DFT results

Compound  System  Method  Remark  Result
InGaZnO4 (amorphous, low density, 5.53 g/cm³)  O atom (neighbours Ga at 1.86 Å (which has 4 O), Zn at 1.86 Å (4 O), Ga at 1.90 Å (4 O)), defect-free, melt-quenched sample 6  HSE06 ΔSCF on r2SCAN geometries  not checked against measurements; a learned potential made the glass  O 1s chemical shift in binding energy, referenced to the average of all O sites in the defect-free film -0.13 eV
pristine Ru(0001)  O atom (in OH; bonded to H, and to 3 Ru of the surface) of the adsorbed product of the step H2O → OH* + H* (H2O dissociates at a bond to H), adsorbed at an areal density of 0.99/nm²  PBEsol ΔSCF on r2SCAN+rVV10 geometries  not checked against measurements; the product may have lower forms  XPS chemical shift of O 1s vs. O bonded to 2 H in H2O(g) (adsorbate-free surface work function added) -3.11 eV
fully H-covered Si(111) (one terminal H per top Si)  O atom (bonded to Ru, and to Si of the surface; one of 2 alike) of intact adsorbed RuO4, adsorbed at an areal density of 0.87/nm²  PBEsol ΔSCF on r2SCAN+rVV10 geometries  not checked against measurements; at best metastable, as a reacted form is lower; a bond of the surface opens; less sure, as electrons probably drifted into a level that the hole pulls down  O 1s core-electron binding energy shift (ΔCEBE) relative to O bound to Ru in an isolated RuO4 molecule -3.65 eV
amorphous Al2O3 capped with amorphous HfO2  O atom (bonded to 1 Al at 1.77 Å and 2 Hf at 2.05 to 2.57 Å; 1.6 Å from the defect's centre; 0.5 Å into the amorphous HfO2 from the interface) at an O vacancy (charge +2; 1.0 Å into the amorphous Al2O3 from the interface) in a stack  HSE06 ΔSCF  atoms' shifts narrowly missed their lab check; one small model of the interface; includes a wider rearrangement of the stack  O 1s binding energy shift relative to the average inside the defect-free amorphous HfO2 0.59 eV
pristine Mo(110)  O atom (bonded to H and C, and to 2 Mo of the surface) of intact adsorbed hexafluoroacetylacetone (enol), adsorbed at an areal density of 0.89/nm²  RPBE ΔSCF on r2SCAN+rVV10 geometries  not checked against measurements  core-level O 1s binding-energy shift (relative to O bonded to H and C in gaseous Hhfac, after adding the adsorbate-free surface's work function) -1.95 eV
amorphous mixed oxide of indium, gallium and zinc in the atomic proportions 1:3:2  O atom (neighbours Ga at 1.95 Å (which has 5 O), Zn at 1.96 Å (4 O), Zn at 2.00 Å (4 O), In at 2.20 Å (5 O)), defect-free, melt-quenched sample 3  LAK ΔSCF on r2SCAN geometries  not checked against measurements; a learned potential made the glass  O 1s chemical shift in binding energy, referenced to the average of all O sites in the defect-free film 0.04 eV
amorphous SiO2 with an orthorhombic HfO2(100) overlayer  O atom (bonded to 1 Si at 1.64 Å and 2 Hf at 2.16 to 2.17 Å; 0.1 Å into the amorphous SiO2 from the interface) in a stack  HSE06 ΔSCF  atoms' shifts narrowly missed their lab check; one small model of the interface; includes this model's interface dipole  ΔEB(O 1s) relative to the average in the orthorhombic HfO2 interior 0.48 eV
amorphous In-Zn oxide (In:Zn = 1:1)  O atom (neighbours In at 2.05 Å (which has 5 O), In at 2.09 Å (5 O), In at 2.17 Å (6 O); 2.53 Å from the defect) at an O vacancy holding one H (charge +1; as H on metal; the missing O was bonded to 4 In; nearest metals In at 2.1 Å, In at 2.2 Å, In at 2.2 Å, In at 2.4 Å and Zn at 3.5 Å)  LAK ΔSCF on r2SCAN geometries  not checked against measurements; a learned potential made the glass; without the cell's charged background, about 0.2 eV higher per unit of positive charge  O 1s chemical shift in binding energy, referenced to the average of all O sites in the defect-free film -0.01 eV